According to r2SCAN, an O atom (bonded to 2 In and 2 Zn; 2.97 Å from the defect) at an O vacancy holding two H (charge 0; as two H on metals; the missing O was bonded to 1 In, 1 Ga and 1 Zn; nearest metals Ga at 1.8 Å, Zn at 2.2 Å, In at 2.3 Å, Zn at 2.8 Å and Ga at 3.6 Å) in amorphous InGaZnO4 (remark: such values missed their lab check; a learned potential made the glass; includes a lasting rearrangement of the glass) has a quadrupole coupling C_Q of ¹⁷O of -1.61 MHz and a field-gradient asymmetry η of 0.84.